DFT results

Compound  Symmetry  Case  Method  Remark  Work function [eV]
LaIrAl3  -  (100) film, about 9 Å thick, with In for the outermost Al  DFT-HSE06  -  3.9
ZrAgZn₂(1 1 0) slab  Fm3̄m, cubic  film thickness 11.3 Å  DFT-HSE06  -  4.2
V₂Co₂Zn(1 0 0) slab  P4/mbm, tetragonal  film thickness 10.1 Å  DFT-r2SCAN  doubtful  4.0
Ti₃TaMo₈(0 0 1) slab  Immm, orthorhombic  film thickness 4.8 Å  DFT-PBEsol  -  3.9
AgBrCl  -  ultrathin sheet  optB88-vdW  doubtful  6.3
ScZrIrAg(1 1 0) slab  F4̄3m, cubic  film thickness 4.7 Å  optB88-vdW  -  3.9
AuCu(1 1 0) slab  Pm3̄m, cubic  film thickness 4.3 Å  r2SCAN+SOC  -  5.0
Mo₄InGeC₂(112̄0) slab  P6̄m2, hexagonal  film thickness 4.7 Å  DFT-HSE06  -  4.1
PdAg₃(1 0 0) slab  Pmmn, orthorhombic  film thickness 7.0 Å  r2SCAN+SOC  doubtful  4.5
NbNi₂(0 0 1) slab  I4/mmm, tetragonal  film thickness 7.8 Å  HSEsol  -  5.4
Hf₄NbC₂N₃(1 1 0) slab  I4mm, tetragonal  film thickness 4.5 Å  DFT-HSE06  doubtful  3.0
Sr2In3Bi2  C2/m  (100) surface, 11.2 Å film  DFT-r2SCAN  -  3.7